We ran r2SCAN on monoclinic TiNb$_5$ intermetallic (C2/m, no. 12) and found that its a-axis lattice constant is 9.867 angstrom, its b is 4.627 angstrom, its c lattice constant is 5.789 angstrom, its mass density is 7.942 g/cc, its ⟨d$_{NN}$⟩ is 2.808 angstrom and its β angle of the conventional unit cell is 125.8 degrees.

When trigonal Al$_3$GaB$_2$Sb$_6$ (P3m1, no. 156) is calculated with r²SCAN+D3(BJ), the ΔE$_f$ is 0.11 eV atom⁻¹.